| Compound | Case | Functional | h_In above the clean-surface top atomic plane [angstrom] | Displacement Δr of In from its nominal lattice site [angstrom] | d_min(In–Si) [angstrom] | Partial charge on In from Bader analysis [e] | Largest atomic displacement in the host lattice [angstrom] |
|---|---|---|---|---|---|---|---|
| single In_Sc defect 4.8 Å beneath the Sc-terminated ScSi(010) surface | axes c < a < b | rev-vdW-DF2 | -4.60 | 0.22 | 2.72 | 0.20 | 0.20 |